Crystal & Symmetry & Functional & Remark & Energy relative to the composition-weighted average of MnO$_2$ and MnS$_2$ in their Pnma forms [meV per atom] \\
\hline
Mn4S5O3 & Pm & PBE & not the ground state; doubtful: it includes the strain energy of another functional's geometry & 77.84 \\